crystal & case & theory & remark & result \\
\hline
thermal ALD of ZrSi2 on Si-terminated ZrSi2(021) (axes c < a < b) from Zr(CH3O)(MeCp)2(CH3), then Si3H8 & doses: 10 Pa for 2 s then 100 Pa for 10 s, with 5 s purges & a mean-field microkinetic model on optB88-vdW//rev-vdW-DF2 (worse than guessing on published processes) & this model missed its lab check; the model has no sink for the precursor's carbon, so any that stays limits growth; no growth of ZrSi2, with solid SiC favoured; that may be false, as this functional puts deposition too far uphill & net Si GPC at 100 °C 0.00 atoms/nm²; net Zr GPC at 100 °C 0.00 atoms/nm²; net Si GPC at 200 °C 0.00 atoms/nm²; net Zr GPC at 200 °C 0.00 atoms/nm²; net Si GPC at 300 °C 0.00 atoms/nm²; net Zr GPC at 300 °C 0.00 atoms/nm² \\
thermal ALD of TiSi2 on Si/Ti-terminated C54-TiSi2(131) (axes a < b < c) from Ti(C6H6)2, then Si3H8 & doses: 10 Pa for 2 s then 100 Pa for 10 s, with 5 s purges & a mean-field microkinetic model on optB88-vdW//rev-vdW-DF2 (worse than guessing on published processes) & this model missed its lab check; the model has no sink for the precursor's carbon, so any that stays limits growth; saturation is unsure, as dense layers rebuild the surface; no growth of TiSi2, with solid SiC favoured; that may be false, as this functional puts deposition too far uphill; the lack of growth may be false, as a ligand can't leave in the model & net Si GPC at 100 °C 0.00 atoms/nm²; net Ti GPC at 100 °C 0.00 atoms/nm² \\
thermal ALD of TiSi on Si-terminated TiSi(210) (axes b < c < a) from Ti(CH3)2Cp2, then SiH3CH3 & doses: 10 Pa for 2 s then 100 Pa for 10 s, with 5 s purges & a mean-field microkinetic model on RPBE//rev-vdW-DF2 (worse than guessing on published processes) & this model missed its lab check; growth from the precursor alone may be false; the model has no sink for the precursor's carbon, so any that stays limits growth; no growth of TiSi; that may be false, as this functional puts deposition too far uphill & net Si GPC at 400 °C 0.00 atoms/nm²; net Ti GPC at 400 °C 0.00 atoms/nm² \\